Simulation summary

Crystal; System; Method; Result
uncharged aqueous species [BF(OH)2]; trigonal planar, singlet; B3LYP-D4/C-PCM with no outer waters; "r(O–H) for the most positive H 0.970 angstrom; vibrational ZPE 93.6 kJ/mol; CN_B 3"
aqueous [Fe(C2H6NO)(H2O)4]²⁺ ion; "octahedral, sextet, ligand bound by 1 alcohol O and 1 amine N; ligand, in any protonation state: ethanolamine"; B3LYP-D4/C-PCM with no outer waters; "r(O–H) for the most positive H 0.972 angstrom; vibrational ZPE 492.5 kJ/mol; CN_Fe 6"
aqueous [Pt(C2H7NO)(H2O)2]²⁺; "square planar, singlet, ligand bound by 1 alcohol OH and 1 amine N, protonated at coordinated alcohol O; ligand, in any protonation state: ethanolamine"; B3LYP-D4/C-PCM with no outer waters; "r(O–H) for the most positive H 0.976 angstrom; vibrational ZPE 407.2 kJ/mol; CN_Pt 4"
aqueous [SnCl2(OH)]⁻; trigonal pyramidal, singlet; B3LYP-D4/C-PCM with no outer waters; "r(O–H) for the most positive H 0.971 angstrom; vibrational ZPE 35.0 kJ/mol; CN_Sn 3"
[Ga(NH3)2(H2O)4]³⁺ in aqueous solution; singlet with an octahedral ligand arrangement; B3LYP-D4/C-PCM with no outer waters; "r(O–H) for the most positive H 0.974 angstrom; vibrational ZPE 471.5 kJ/mol; CN_Ga 6"
[Co(C2H7NO)(OH)(H2O)3]+ in aqueous media; "octahedral, quartet, ligand bound by 1 alcohol OH and 1 amine N, protonated at coordinated alcohol O; ligand, in any protonation state: ethanolamine"; B3LYP-D4/C-PCM with no outer waters; "r(O–H) for the most positive H 0.971 angstrom; vibrational ZPE 487.9 kJ/mol; CN_Co 6"
uncharged aqueous species [Sn(C2H6O7P2)(OH)2(H2O)2]; "octahedral, singlet, ligand bound by 2 phosphoryl O, protonated at alcohol O and phosphoryl O ×2; ligand, in any protonation state: 1-hydroxyethane-1,1-diphosphonate"; B3LYP-D4/C-PCM with no outer waters; "r(O–H) for the most positive H 0.975 angstrom; vibrational ZPE 485.5 kJ/mol; CN_Sn 6"
uncharged aqueous species [Ni(CO3)(H2O)4]; "distorted octahedral, triplet, ligand bound by 2 O; ligand, in any protonation state: carbonate"; B3LYP-D4/C-PCM with no outer waters; "r(O–H) for the most positive H 0.971 angstrom; vibrational ZPE 300.4 kJ/mol; CN_Ni 6"
aqueous C2H3O3⁻; "singlet, protonated at alcohol O; ligand, in any protonation state: glycolate"; B3LYP-D4/C-PCM with no outer waters; "r(O–H) for the most positive H 0.979 angstrom; vibrational ZPE 140.9 kJ/mol"
[Mg(NH2OH)(OH)(H2O)4]+ in aqueous media; "octahedral, singlet, ligand bound by 1 amine N, protonated at O on N; ligand, in any protonation state: hydroxylamine"; B3LYP-D4/C-PCM with no outer waters; "r(O–H) for the most positive H 0.970 angstrom; vibrational ZPE 397.1 kJ/mol; CN_Mg 6"
[Cu(C2H8N2)(OH)(H2O)2]+ in aqueous media; "square pyramidal, doublet, ligand bound by 2 amine N; ligand, in any protonation state: ethylenediamine"; B3LYP-D4/C-PCM with no outer waters; "r(O–H) for the most positive H 0.972 angstrom; vibrational ZPE 460.9 kJ/mol; CN_Cu 5"
uncharged aqueous species [Ba(C3H2O4)(H2O)6]; "distorted dodecahedral, singlet, ligand bound by 2 carboxyl O; ligand, in any protonation state: malonate"; B3LYP-D4/C-PCM with no outer waters; "r(O–H) for the most positive H 0.970 angstrom; vibrational ZPE 504.8 kJ/mol; CN_Ba 8"